DFT results

formula  case  functional  remark  isotropic ¹⁷⁷Hf hyperfine coupling a [MHz]  axial ¹⁷⁷Hf hyperfine coupling b (A∥ = a + 2b) [MHz]
monoclinic hafnium oxide  carbon-silicon pair (C_O–Si_Hf), charge +1, spin 1/2, on the O site with 4 Hf at a mean 2.20 Å, about C1 symmetry, nucleus: Hf with 7 O at 2.01 to 2.37 Å, 3.37 Å from the atom with the most spin  r²SCAN on HSE06 geometries  this charge is never the stable one; the isotropic part lacks core polarization  10.8  1.49